Calculated properties

r2SCAN meta-GGA predicts that oxygen interstitial (O_i) in amorphous In-Ga oxide with In:Ga = 2:1 (where it rests as peroxide at charge 0, bond lengths O–In 2.18, 2.23, 2.26 Å on one oxygen end and O–In 2.17, 2.43, 2.56 Å on the other) (remark: a learned potential made the glass; not checked against measurements, and a related check on crystals missed; a single hole may be bound too weakly; one site in one model; a lower form of another sort isn't counted) has a (−/2−) CTL below the CBM of 1.29 eV and a (−/2−) CTL above the VBM of 0.26 eV.

HSE06 (relaxed in HSE06) gives chlorine substituting for oxygen in amorphous indium zinc oxide with In:Zn = 2:1 (at a host O position coordinated by Zn (1.87 Å), In (2.04 Å) and Zn (2.05 Å) before substitution) (remark: a learned potential made the glass; not checked against measurements; one site in one model; one of its charges may have a lower form; includes a lasting rearrangement of the glass) a (+/−) CTL below the CBM of -0.94 eV.

DD-RSH-CAM + a hydrogenic model with r2SCAN's band mass gives an interstitial P atom (Pᵢ) in alpha-tin monoxide in P4/nmm, No. 129 (remark: an unsure finite-size correction; a lower state may be missing; the host's gap may be too wide; this method missed its lab check) a (0/−) CTL below the CBM of 0.45 eV.

r2SCAN meta-GGA predicts that an O vacancy in amorphous In-Sn-Zn oxide (In:Sn:Zn = 1:1:1) (mean over sites) (remark: a learned potential made the glass; not checked against measurements; the RPA puts such levels lower in energy; leaves out sites that trap nothing, so probably too deep for the whole film; some of its traps are shallow in r2SCAN, and may ionise in a larger cell) has a (2+/0) CTL below the CBM of -0.57 eV, a +2/0 defect level depth below the conduction band edge (positive = below EC), after any hop to a lower-energy site in each charge state of -0.70 eV and a trap depth of ε(+2/0) below the CBM, no hop between the two charge states of -0.27 eV.

HSE06 (relaxed in HSE06) predicts that hydrogen interstitial (H_i) in amorphous In-W oxide with In:W = 5:1 (165-atom cell, configuration 4) (remark: a learned potential made the glass; not checked against measurements; the RPA puts such levels lower in energy) has a charge transition level ε(+1/-1) below the CBM using the lowest-energy site of each charge state (-1 state restricted to the hydride) of -0.71 eV and an energy separation EC − ET for the +1/-1 transition between the lowest-energy sites of the two charge states of -0.17 eV.

HSE06 hybrid DFT predicts that interstitial O in a non-crystalline In-Ga-Zn mixed oxide (In:Ga:Zn = 10:1:1 by moles of metal) (site hosting a peroxo group at defect charge 0, one O having In and Ga neighbors at 2.12 and 2.15 Å respectively, its partner two In at 2.17 and 2.18 Å) (remark: a learned potential made the glass; not checked against measurements, and a related check on crystals missed; a single hole may be bound too weakly; one site in one model; includes a lasting rearrangement of the glass; a lower form of another sort isn't counted) has a (−/2−) CTL below the CBM of 1.05 eV and a (−/2−) CTL above the VBM of 0.96 eV.

DD-PBE0 gives oxygen vacancy in amorphous indium–gallium–zinc oxide (In:Ga:Zn atomic ratio 4:1:1) (averaged over sites) (remark: a learned potential made the glass; not checked against measurements; some of its traps are shallow in r2SCAN, and may ionise in a larger cell; leaves out sites that trap nothing; at some sites another trap is over 1 eV lower) a (2+/0) CTL below the CBM of -0.10 eV.

HISS predicts that interstitial H in amorphous In-Ga-Sn oxide (In:Ga:Sn = 4:1:1) (155-atom sample no. 5) (remark: a learned potential made the glass; not checked against measurements) has a charge transition level ε(+1/-1) below the CBM using the lowest-energy site of each charge state (-1 state restricted to the hydride) of -0.98 eV and an energy separation EC − ET for the +1/-1 transition between the lowest-energy sites of the two charge states of -0.86 eV.

r2SCAN meta-GGA gives a-InGaZnO (In:Ga:Zn = 2:3:1) with one O atom replaced by F (O site, original bond lengths Ga–O 1.91 Å, Zn–O 1.95 and 1.98 Å, In–O 2.20 Å) (remark: a learned potential made the glass; not checked against measurements; one site in one model; one of its charges may have a lower form; the ion has left its site, so it's more like an interstitial near a neutral vacancy; a lower form of another sort isn't counted) a (+/−) CTL below the CBM of -0.64 eV.

HSE06 (relaxed in HSE06) predicts that oxygen interstitial in low-density a-InGaZnO₄ with a density of 5.53 g cm⁻³ (site hosting a peroxo group at defect charge 0, one O having Zn and In neighbors at 1.96 and 2.13 Å respectively, its partner three In at 2.18, 2.24 and 2.33 Å) (remark: a learned potential made the glass; not checked against measurements, and a related check on crystals missed; one site in one model; includes a lasting rearrangement of the glass) has a (0/−) CTL below the CBM of 0.51 eV, a (0/2−) CTL above the VBM of 1.70 eV and a (0/−) CTL above the VBM of 2.14 eV.

DD-PBE0 gives a-InGaZnO (In:Ga:Zn = 1:4:1) with one O atom replaced by N (at an O site with original Ga–O bond lengths of 1.85, 1.91 and 2.01 Å) (remark: a learned potential made the glass; not checked against measurements, and a related check on crystals missed; a single hole may be bound too weakly; one site in one model; includes a lasting rearrangement of the glass) a (0/−) CTL below the CBM of 1.69 eV and a (0/−) CTL above the VBM of 2.15 eV.

DD-RSH-CAM gives interstitial Mg in ferroelectric LiTaO3 in R3c (remark: a lower state may be missing; the guest may have taken a host atom's site; this method missed its lab check) a (2+/+) CTL below the CBM of 0.57 eV.